Computed values

At the GGA-PBEsol level, AuCa2IO2 in No. 166 shows an elastic Debye temperature of 242.1 K.
At the r²SCAN level, ScGaNb2O8 in P-1 shows a lattice constant a of 4.724 Å, a lattice constant b of 5.640 Å, a lattice constant c of 10.05 Å, a density of 5.314 g/cm³, a mean distance to the nearest neighbour of 1.931 Å and a shortest distance from Ga to its first shell of neighbours of 1.961 Å.
At the MACE-MPA-0 (machine-learned potential) level, BiO4Sc in No. 65 ((010) biaxial strain, ε = +1%) shows an energy relative to the unstrained cell of 2.878 meV/atom and a mean in-plane stress, positive in tension of 3.327 GPa.
According to rev-vdW-DF2, Cl2K in No. 12 has a shear modulus (Hill average) of 6.54 GPa, a Young's modulus (Hill average) of 17.11 GPa, a Poisson's ratio (Hill average) of 0.309, a longitudinal speed of sound in a polycrystal of 3.477 km/s and a transverse speed of sound in a polycrystal of 1.830 km/s.